Crystal & Symmetry & Method & Result \\
\hline
cesium copper fluoride Cs$_{2}$Cu$_{2}$F$_{7}$ & C2/m, no. 12 & r2SCAN & size of the Cu NMR quadrupolar coupling C$_{Q}$ 99.2 MHz; highest Cu NQR frequency 50.5 MHz \\
Pd2CuAu4 & C2/m & r2SCAN & size of the Cu NMR quadrupolar coupling C$_{Q}$ 4.53 MHz; highest Cu NQR frequency 2.28 MHz \\
Au8ZnGa2 & P-1 & r2SCAN & size of the Ga NMR quadrupolar coupling C$_{Q}$ 11.2 MHz; highest Ga NQR frequency 6.22 MHz \\
KSrAsCl$_{6}$ & P312, no. 149 & r²SCAN+rVV10 & size of the Sr NMR quadrupolar coupling C$_{Q}$ 27.1 MHz; highest Sr NQR frequency 4.51 MHz; As-site V$_{zz}$ 0.031 ×10²¹ V/m²; asymmetry parameter η of the As EFG tensor 0.00; size of the As NMR quadrupolar coupling C$_{Q}$ 0.234 MHz; highest As NQR frequency 0.117 MHz \\
Li$_{5}$NIBr & Imm2, no. 44 & r2SCAN & size of the I NMR quadrupolar coupling C$_{Q}$ 96.7 MHz; highest I NQR frequency 28.9 MHz; Br-site V$_{zz}$ -1.79 ×10²¹ V/m²; asymmetry parameter η of the Br EFG tensor 0.46; size of the Br NMR quadrupolar coupling C$_{Q}$ 13.4 MHz; highest Br NQR frequency 6.91 MHz \\
Sc12Co6Ga & Im-3 & r2SCAN & size of the Co NMR quadrupolar coupling C$_{Q}$ 54.9 MHz; highest Co NQR frequency 11.1 MHz; Ga-site V$_{zz}$ 0.00 ×10²¹ V/m² \\
LiCaCrF6 & P-31c & r²SCAN+U & size of the Ca NMR quadrupolar coupling C$_{Q}$ 1.05 MHz; highest Ca NQR frequency 0.225 MHz; Cr-site V$_{zz}$ 0.34 ×10²¹ V/m²; asymmetry parameter η of the Cr EFG tensor 0.00; size of the Cr NMR quadrupolar coupling C$_{Q}$ 1.24 MHz; highest Cr NQR frequency 0.622 MHz \\
Sc-Mg-In-Ga compound Sc$_{2}$Mg$_{2}$InGa & P$\bar{6}$m2, no. 187 & r2SCAN & size of the In NMR quadrupolar coupling C$_{Q}$ 126 MHz; highest In NQR frequency 21.0 MHz; Ga-site V$_{zz}$ 4.28 ×10²¹ V/m²; asymmetry parameter η of the Ga EFG tensor 0.00; size of the Ga NMR quadrupolar coupling C$_{Q}$ 17.7 MHz; highest Ga NQR frequency 8.84 MHz \\
BaCdSbI & R-3m & r²SCAN+rVV10 & size of the I NMR quadrupolar coupling C$_{Q}$ 15.3 MHz; highest I NQR frequency 4.58 MHz \\
Zr$_{2}$Co$_{2}$Ir$_{2}$ZnIn & P$\bar{4}$m2, no. 115 & r2SCAN & size of the Zn NMR quadrupolar coupling C$_{Q}$ 1.22 MHz; highest Zn NQR frequency 0.367 MHz; In-site V$_{zz}$ 0.08 ×10²¹ V/m²; asymmetry parameter η of the In EFG tensor 0.00; size of the In NMR quadrupolar coupling C$_{Q}$ 1.54 MHz; highest In NQR frequency 0.256 MHz \\
Nb-Ni-Au compound NbNiAu & C2/m, no. 12 & r2SCAN & size of the Ni NMR quadrupolar coupling C$_{Q}$ 9.74 MHz; highest Ni NQR frequency 4.96 MHz \\
CsKGeSe$_{2}$S & C2/m, no. 12 & r²SCAN+rVV10 & size of the K NMR quadrupolar coupling C$_{Q}$ 0.996 MHz; highest K NQR frequency 0.516 MHz; Ge-site V$_{zz}$ -7.99 ×10²¹ V/m²; asymmetry parameter η of the Ge EFG tensor 0.84; size of the Ge NMR quadrupolar coupling C$_{Q}$ 37.9 MHz; highest Ge NQR frequency 5.94 MHz \\
Bi2MgO6 & P42/mnm & r2SCAN & size of the Mg NMR quadrupolar coupling C$_{Q}$ 3.23 MHz; highest Mg NQR frequency 0.910 MHz \\
Cr-Ni-Al compound CrNiAl$_{12}$ & Amm2, no. 38 & r2SCAN & size of the Ni NMR quadrupolar coupling C$_{Q}$ 5.55 MHz; highest Ni NQR frequency 2.81 MHz \\
rubidium potassium beryllium phosphide Rb$_{2}$K$_{2}$BeP$_{2}$ & R$\bar{3}$m, no. 166 & r²SCAN+rVV10 & size of the K NMR quadrupolar coupling C$_{Q}$ 4.34 MHz; highest K NQR frequency 2.17 MHz; Be-site V$_{zz}$ -1.26 ×10²¹ V/m²; asymmetry parameter η of the Be EFG tensor 0.00; size of the Be NMR quadrupolar coupling C$_{Q}$ 1.61 MHz; highest Be NQR frequency 0.805 MHz \\
Y$_{4}$GeAsS$_{2}$ & P2/m, no. 10 & r2SCAN & size of the As NMR quadrupolar coupling C$_{Q}$ 15.6 MHz; highest As NQR frequency 8.04 MHz \\
scandium cobalt carbide ScCoC & C2/m, no. 12 & r2SCAN & size of the Co NMR quadrupolar coupling C$_{Q}$ 38.5 MHz; highest Co NQR frequency 7.72 MHz; C-site V$_{zz}$ 1.35 ×10²¹ V/m²; asymmetry parameter η of the C EFG tensor 0.54 \\
Ca-Mg-Ir-Ga compound CaMgIr$_{2}$Ga$_{2}$ & P$\bar{3}$m1, no. 164 & r2SCAN & size of the Mg NMR quadrupolar coupling C$_{Q}$ 7.98 MHz; highest Mg NQR frequency 2.40 MHz; Ga-site V$_{zz}$ 6.70 ×10²¹ V/m²; asymmetry parameter η of the Ga EFG tensor 0.00; size of the Ga NMR quadrupolar coupling C$_{Q}$ 27.7 MHz; highest Ga NQR frequency 13.9 MHz \\
scandium gallium aluminum oxide ScGa$_{2}$AlO$_{6}$ & C2/c, no. 15 & r2SCAN & size of the Ga NMR quadrupolar coupling C$_{Q}$ 17.3 MHz; highest Ga NQR frequency 8.80 MHz; Al-site V$_{zz}$ -2.05 ×10²¹ V/m²; asymmetry parameter η of the Al EFG tensor 0.35; size of the Al NMR quadrupolar coupling C$_{Q}$ 7.25 MHz; highest Al NQR frequency 2.13 MHz \\
barium technetium oxide BaTcO$_{4}$ & I4$_{1}$/a, no. 88 & r2SCAN & size of the Tc NMR quadrupolar coupling C$_{Q}$ 24.7 MHz; highest Tc NQR frequency 4.11 MHz; O-site V$_{zz}$ 5.44 ×10²¹ V/m²; asymmetry parameter η of the O EFG tensor 0.97; size of the O NMR quadrupolar coupling C$_{Q}$ 3.37 MHz; highest O NQR frequency 0.896 MHz \\
CaGeN$_{2}$ & I$\bar{4}$2d, no. 122 & r2SCAN & size of the Ge NMR quadrupolar coupling C$_{Q}$ 24.1 MHz; highest Ge NQR frequency 4.02 MHz; N-site V$_{zz}$ 4.20 ×10²¹ V/m²; asymmetry parameter η of the N EFG tensor 0.29; size of the N NMR quadrupolar coupling C$_{Q}$ 2.08 MHz; highest N NQR frequency 1.71 MHz \\
cesium cobalt palladium fluoride Cs$_{2}$CoPd$_{3}$F$_{12}$ & P$\bar{1}$, no. 2 & r²SCAN+U & size of the Co NMR quadrupolar coupling C$_{Q}$ 86.4 MHz; highest Co NQR frequency 17.5 MHz \\
spinel CoMn$_{2}$O$_{4}$ & - & r²SCAN+U & size of the Mn NMR quadrupolar coupling C$_{Q}$ 13.7 MHz; highest Mn NQR frequency 3.94 MHz; O-site V$_{zz}$ -3.34 ×10²¹ V/m²; asymmetry parameter η of the O EFG tensor 0.32; size of the O NMR quadrupolar coupling C$_{Q}$ 2.07 MHz; highest O NQR frequency 0.608 MHz \\
Sr-Ir-Zn compound SrIr$_{2}$Zn$_{2}$ & I4/mmm, no. 139 & r2SCAN & size of the Zn NMR quadrupolar coupling C$_{Q}$ 3.93 MHz; highest Zn NQR frequency 1.18 MHz \\
Pd8Zn2S & Immm & r2SCAN & size of the S NMR quadrupolar coupling C$_{Q}$ 3.33 MHz; highest S NQR frequency 1.71 MHz \\
cesium neptunium vanadium bromide CsNpVBr$_{6}$ & P312, no. 149 & r²SCAN+U & size of the V NMR quadrupolar coupling C$_{Q}$ 0.417 MHz; highest V NQR frequency 0.089 MHz; Br-site V$_{zz}$ -11.7 ×10²¹ V/m²; asymmetry parameter η of the Br EFG tensor 0.74; size of the Br NMR quadrupolar coupling C$_{Q}$ 87.4 MHz; highest Br NQR frequency 47.6 MHz \\
Ba2Mg15Zn2 & R-3m & r2SCAN & size of the Zn NMR quadrupolar coupling C$_{Q}$ 4.26 MHz; highest Zn NQR frequency 1.28 MHz \\
rubidium barium osmium oxide Rb$_{2}$BaOsO$_{6}$ & R$\bar{3}$, no. 148 & r2SCAN & size of the Ba NMR quadrupolar coupling C$_{Q}$ 2.33 MHz; highest Ba NQR frequency 1.17 MHz; O-site V$_{zz}$ 1.96 ×10²¹ V/m²; asymmetry parameter η of the O EFG tensor 0.01; size of the O NMR quadrupolar coupling C$_{Q}$ 1.21 MHz; highest O NQR frequency 0.364 MHz \\
zirconium molybdenum sulfide ZrMo$_{6}$S$_{8}$ & R$\bar{3}$, no. 148 & r2SCAN & size of the Mo NMR quadrupolar coupling C$_{Q}$ 2.34 MHz; highest Mo NQR frequency 0.682 MHz \\
ordered Mg$_{0.5}$Zn$_{0.5}$O & Pmc2$_{1}$, no. 26 & r2SCAN & size of the Zn NMR quadrupolar coupling C$_{Q}$ 2.42 MHz; highest Zn NQR frequency 0.691 MHz \\
Mg-Mn-Au compound Mg$_{2}$MnAu$_{8}$ & C2/m, no. 12 & r2SCAN & size of the Mn NMR quadrupolar coupling C$_{Q}$ 8.70 MHz; highest Mn NQR frequency 2.45 MHz \\
gadolinium nickel aluminum sulfide Gd$_{3}$NiAlS$_{7}$ & P6$_{3}$, no. 173 & r2SCAN & size of the Ni NMR quadrupolar coupling C$_{Q}$ 4.88 MHz; highest Ni NQR frequency 2.44 MHz; Al-site V$_{zz}$ -0.167 ×10²¹ V/m²; asymmetry parameter η of the Al EFG tensor 0.02; size of the Al NMR quadrupolar coupling C$_{Q}$ 0.593 MHz; highest Al NQR frequency 0.178 MHz \\